Simulation summary

Q: What does r²SCAN give for Al2Zn9Sr3 (Immm)?
A: The ⟨q_Bader⟩(Sr) is 1.32 e, the ⟨q_Bader⟩(Zn) is -0.54 e and the ⟨q_Bader⟩(Al) is 0.47 e.

Task: estimate the r²SCAN result for Rh5MoMg2B2 (P4/mbm).
Answer: ⟨q_Bader⟩(Mg) 1.63 e, ⟨q_Bader⟩(Mo) 0.70 e, ⟨q_Bader⟩(Rh) -0.79 e and ⟨q_Bader⟩(B) -0.02 e